Simulation summary

We ran PBEsol on Ba6ScAl3O12 [Amm2] (remark: doubtful: the cell and its end members may not have kept one structure) and found that its excess enthalpy over a mechanical mixture of I4/mmm Ba3Al2O6 and I4/mmm Ba3Sc2O6 is -1.196 meV per atom.